Calculated properties

With r²SCAN with HSE06 band edges, we obtain for platinum at the aluminum position in InAl3As4 (space group P-43m) (atomically ordered alloy) (remark: spin-orbit coupling matters here, and is left out; may be too deep; less sure for a partly filled d or f shell) a (2-/-) defect level above the top of the valence band of 1.74 eV and a (2-/-) defect level below the bottom of the conduction band of 0.41 eV. With DFT-HSE06, we obtain for the complex formed by magnesium at the aluminum position and silicon at the aluminum position in θ-Al2O3 (space group C2/m) (ground-state structure at each charge state q) (remark: the pair may not be bound; not checked against measurements) a (2-/0) defect level above the top of the valence band of 6.52 eV, a pressure coefficient of the (0/-2) transition level relative to the valence band maximum of 22 meV/GPa and a linear pressure coefficient of E_CBM − ε(0/-2) of 24 meV/GPa. Calculations on the complex formed by silicon at the hafnium position and an oxygen-site vacancy in monoclinic HfO2 (at the O site with 3 Hf neighbors (average distance 2.08 Å), spin moment 1 μB in the +1 charge state and 0 μB in the 0 charge state, with the +1 charge state in a metastable structure) with DD-r²SCAN (remark: one charge is never the lowest (negative U)) yield a (0/+) defect level above the top of the valence band of 3.93 eV and a (0/+) defect level below the bottom of the conduction band of 2.65 eV. Calculations on a tin-site vacancy in rutile SnO2 (μ_tot(q = -3) = 1 μB, μ_tot(q = -4) = 0 μB) with DD-r²SCAN (remark: an unsure charge correction) yield a (4-/3-) defect level above the top of the valence band of 3.15 eV and a (4-/3-) defect level below the bottom of the conduction band of 0.84 eV. With DD-r²SCAN, we obtain for the complex formed by selenium on a lattice site and tin on a lattice site in Si (μ_tot(q = +2) = 0 μB, μ_tot(q = +1) = 1 μB) a (+/2+) defect level above the top of the valence band of 0.53 eV and a (+/2+) defect level below the bottom of the conduction band of 0.62 eV. Calculations on gold at the yttrium position in trigonal YOF with r²SCAN with HSE06 band edges (remark: spin-orbit coupling matters here, and is left out; less sure for a partly filled d or f shell; an unsure finite-size correction; the host's gap may be too narrow) yield a (4-/2-) defect level above the top of the valence band of 5.15 eV and a (4-/2-) defect level below the bottom of the conduction band of 1.49 eV. With DFT-HSE06, we obtain for Na on In's site in bixbyite In2O3 (space group Ia-3) (on the In site with 6 O neighbours at a mean 2.18 Å, net spin 1 μB at charge -1 and 0 μB at charge -2) (remark: one charge is never the lowest (negative U)) a (2-/-) defect level above the top of the valence band of 1.15 eV and a (2-/-) defect level below the bottom of the conduction band of 1.45 eV. With DD-r²SCAN, we obtain for Au on Hf's site in HfZrO4 (space group Pc) (net spin 0 μB at charge -3 and 1 μB at charge -4) (remark: it has rearranged away from the named sites; one charge is never the lowest (negative U)) a (4-/3-) defect level above the top of the valence band of 5.62 eV and a (4-/3-) defect level below the bottom of the conduction band of 0.71 eV. With DFT-HSE06, we obtain for beryllium at the tantalum position in B-Ta2O5 (remark: the carriers may be the host's own; a charge may not be stable; the host's gap is unsure) a (2+/3+) defect level above the top of the valence band of 0.69 eV. With r²SCAN+rVV10, we obtain for C substituting for Te beside an empty Te site in the other Te sublayer of an unsupported 2H-MoTe2 monolayer (remark: such values missed their lab check) a (2-/-) defect level above the top of the valence band of 1.66 eV, a (2-/-) defect level below the bottom of the conduction band of -0.49 eV and an ε(-1/-2) vs. vacuum of -3.41 eV. Calculations on aluminum at the titanium position in rutile TiO2 (space group P4_2/mnm) with DD-RSH-CAM (remark: a charge may not be stable; this method missed its lab check) yield a (0/+) defect level above the top of the valence band of 0.85 eV and a (0/+) defect level below the bottom of the conduction band of 3.27 eV. Calculations on Pt on Al's site in InAlP2 (space group P-4m2) with r²SCAN with HSE06 band edges (remark: spin-orbit coupling matters here, and is left out; less sure for a partly filled d or f shell) yield a (0/+) defect level above the top of the valence band of 0.52 eV, a (0/+) defect level below the bottom of the conduction band of 1.74 eV, a (-/0) defect level above the top of the valence band of 1.00 eV, a (-/0) defect level below the bottom of the conduction band of 1.26 eV, a (2-/-) defect level above the top of the valence band of 1.82 eV and a (2-/-) defect level below the bottom of the conduction band of 0.44 eV.